{"compound": "cubic MgCd3O4", "space_group": "Pm-3m", "method": "DFT (r2SCAN)", "remark": "doubtful: it includes the strain energy of another functional's geometry", "formation energy from the elements [eV/atom]": -1.60}